* SnSi3Ge4 (Pmm2), -4.5% biaxial strain in the (001) plane: PET-OMat-S (machine-learned potential) energy relative to the unstrained cell 36.98 meV/atom, mean in-plane stress, positive in tension -5.852 GPa
* Ni2PtRuGe4 (Pm), (001) plane strained biaxially by +2.4%, remaining dimensions unchanged: MACE-MPA-0 (machine-learned potential) energy relative to the unstrained cell 15.94 meV/atom, mean in-plane stress, positive in tension 6.654 GPa
* GeSi2O6 (C2), (010) plane strained biaxially by +1.5%, remaining dimensions unchanged: PBE energy relative to the unstrained cell 1.708 meV/atom, mean in-plane stress, positive in tension 1.543 GPa
* C15 Laves phase Pd2Ba, +1.6% (001) biaxial strain: PBEsol energy relative to the unstrained cell 2.847 meV/atom, mean in-plane stress, positive in tension 1.494 GPa
* ZrHf3O8 (C222), +2% biaxial strain in the (010) plane, other dimensions held: PET-OMat-S+D3(BJ) (machine-learned potential) energy relative to the unstrained cell 15.53 meV/atom, mean in-plane stress, positive in tension 8.363 GPa
* As2O5 (arsenic(V) oxide) (Fdd2), -1.2% (100) biaxial strain: LDA energy relative to the unstrained cell 0.868 meV/atom, mean in-plane stress, positive in tension -0.816 GPa
* In2Si2O7 (C2/m), +2.25% biaxial strain in the (100) plane: PBE energy relative to the unstrained cell 8.342 meV/atom, mean in-plane stress, positive in tension 4.965 GPa
* GeSi2N4 (P2_1/m), uniaxial [010] strain of +0.8%: PET-OMat-S+D3(BJ) (machine-learned potential) energy relative to the unstrained cell 0.939 meV/atom, uniaxial stress, positive in tension 3.406 GPa
* thortveitite-type Cd2As2O7 (C2/m), -3.6% uniaxial strain along [001]: PBEsol energy relative to the unstrained cell 3.756 meV/atom, uniaxial stress, positive in tension -2.193 GPa
* Ba3WO6 (tribarium tungstate) (R-3), +1.6% (0001) biaxial strain: r²SCAN energy relative to the unstrained cell 3.003 meV/atom, mean in-plane stress, positive in tension 1.748 GPa
* ordered Sr0.5Ca0.5O (R-3m), uniaxial [0001] strain of -1.2%: MACE-MPA-0 (machine-learned potential) energy relative to the unstrained cell 1.133 meV/atom, uniaxial stress, positive in tension -1.900 GPa
* Al (aluminum), (110) plane strained biaxially by -3.6%, remaining dimensions unchanged: MEAM (force field) energy relative to the unstrained cell 26.72 meV/atom, mean in-plane stress, positive in tension -7.872 GPa
* ordered Sn0.5Ge2.5N4 (Pm), shear strain of +3.6% between the [001] and [010] directions: PET-OMAD-S (machine-learned potential) energy relative to the unstrained cell 2.843 meV/atom, shear stress 2.039 GPa
* BaTiO3 (I4/m), +1% biaxial strain in the (001) plane: PET-OMat-S (machine-learned potential) energy relative to the unstrained cell 0.914 meV/atom, mean in-plane stress, positive in tension 0.875 GPa
* Cu7Ni (C2/m), +1.2% (001) biaxial strain: EAM (force field) energy relative to the unstrained cell 2.807 meV/atom, mean in-plane stress, positive in tension 3.148 GPa
* LuYLa2O6 (Pm), (100) plane strained biaxially by +1.6%, remaining dimensions unchanged: PET-OMat-S (machine-learned potential) energy relative to the unstrained cell 6.789 meV/atom, mean in-plane stress, positive in tension 4.373 GPa
* GaInO3 (Cm), -3% (100) biaxial strain: PBE energy relative to the unstrained cell 12.29 meV/atom, mean in-plane stress, positive in tension -5.077 GPa
* TaBiBa2O6 (Pmm2), (001) plane strained biaxially by +4.5%, remaining dimensions unchanged: PET-OMAD-S (machine-learned potential) energy relative to the unstrained cell 33.88 meV/atom, mean in-plane stress, positive in tension 5.912 GPa
* TiO2 (titanium dioxide) (P3_121), (0001) plane strained biaxially by +2%, remaining dimensions unchanged: PBEsol energy relative to the unstrained cell 7.035 meV/atom, mean in-plane stress, positive in tension 3.140 GPa
* ReVHf (Imma), shear strain of +1.5% between the [001] and [100] directions: PET-MAD-S 1.6 (machine-learned potential) energy relative to the unstrained cell 0.686 meV/atom, shear stress 0.923 GPa
* GaAg2 (P-62m), (0001) plane strained biaxially by +1%, remaining dimensions unchanged: PBE energy relative to the unstrained cell 1.920 meV/atom, mean in-plane stress, positive in tension 1.923 GPa
* WTiC (P3m1), +1% (10-10) biaxial strain: SevenNet-0 (machine-learned potential) energy relative to the unstrained cell 3.204 meV/atom, mean in-plane stress, positive in tension 3.924 GPa
* ordered AlSe0.5S0.5, two-dimensional crystal, +1.5% in-plane biaxial strain: MACE-MPA-0 (machine-learned potential) energy relative to the unstrained cell 3.931 meV/atom, mean in-plane stress, positive in tension 1.349 N/m
* InGaZnO4 (IGZO) (R3m), +1.2% (0001) biaxial strain: SevenNet-l3i5 (machine-learned potential) energy relative to the unstrained cell 2.532 meV/atom, mean in-plane stress, positive in tension 2.709 GPa
* ZnMgSi2N4 (P2_1), -0.75% (001) biaxial strain: PET-OMAD-S (machine-learned potential) energy relative to the unstrained cell 1.220 meV/atom, mean in-plane stress, positive in tension -2.477 GPa
* Zn2MgO3 (P3m1), -4.5% (10-10) biaxial strain: rigid-ion Morse (force field) energy relative to the unstrained cell 19.28 meV/atom, mean in-plane stress, positive in tension -5.496 GPa
* CsKPtF6 (F-43m), +1% uniaxial strain along [111]: PET-MAD-S 1.6 (machine-learned potential) energy relative to the unstrained cell 0.115 meV/atom, uniaxial stress, positive in tension 0.202 GPa
* Ge2Si5C (Pmm2), shear strain of +1.8% between the [010] and [001] directions: PET-OMat-S (machine-learned potential) energy relative to the unstrained cell 1.418 meV/atom, shear stress 1.377 GPa
* ordered Ge0.625Si0.375 (Pmm2), uniaxial [100] strain of +0.75%: GFN1-xTB (tight binding) energy relative to the unstrained cell 0.417 meV/atom, uniaxial stress, positive in tension 0.752 GPa
* ordered Sc0.75Al0.25N (C2/m), -2.4% (001) biaxial strain: PET-OMat-S (machine-learned potential) energy relative to the unstrained cell 18.21 meV/atom, mean in-plane stress, positive in tension -11.72 GPa
* ordered Sn0.5Ge0.5O (P4/nmm), +1.5% (001) biaxial strain: LDA energy relative to the unstrained cell 4.425 meV/atom, mean in-plane stress, positive in tension 3.267 GPa
* GaN (gallium nitride), +2.4% (11-20) biaxial strain: Tersoff (force field) energy relative to the unstrained cell 14.68 meV/atom, mean in-plane stress, positive in tension 8.436 GPa